m-ZrO2, Al-N pair (Al_Zr–N_O), charge +1, spin 1/2, on the O site with 3 Zr at a mean 2.09 Å, about C1 symmetry, nucleus: Zr with 6 O at 2.03 to 2.30 Å and 1 N at 2.24 Å, 2.24 Å from the atom with the most spin
functional: PBEsol on HSE06 geometries
remark: this charge is never the stable one
⁹¹Zr quadrupole coupling constant CQ: -49.4 MHz
spin density integrated over the atom's Voronoi cell: -0.010 electrons